Calculated properties

compound  case  functional  remark  result
amorphous SiO2 surface with OH at an areal density of 4.1 nm⁻²  C atom (in a molecule with no bond to the surface; bonded to 3 H and N; one of 10 alike) of intact adsorbed Ta(NMe2)5, coverage 0.69 per nm²  HSE06 ΔSCF on r2SCAN+rVV10 geometries  not checked against measurements; one small patch, and a learned potential made the glass; the surface is metastable, as it has a lower form; at best metastable, as a reacted form is lower  ΔE_B(C 1s) relative to C bonded to 3 H and N in the free Ta(NMe2)5 molecule -0.13 eV
Ru(0001) with one hcp-bound O atom per four top-layer Ru atoms (2×2 periodicity)  C atom (bonded to H, 2 C and Hf; one of 10 alike) of intact adsorbed HfCp2Me2, coverage 0.99 per nm²  r2SCAN ΔSCF on r2SCAN+rVV10 geometries  not checked against measurements; at best metastable, as a reacted form is lower; the hole is probably overscreened in this small cell  core-level C 1s binding-energy shift (relative to C bonded to H, 2 C and Hf in gaseous HfCp2Me2, after adding the adsorbate-free surface's work function) 0.38 eV
hydroxylated m-HfO2(-111) with 2.3 terminal OH, 2.3 bridging OH and 2.3 H2O per nm²  C atom (bonded to 3 H and C) of intact adsorbed EtSH, coverage 0.76 per nm²  PBEsol ΔSCF on r2SCAN+rVV10 geometries  not checked against measurements  C 1s CLS (reference: C bonded to 3 H and C in gas-phase C2H5SH) -0.86 eV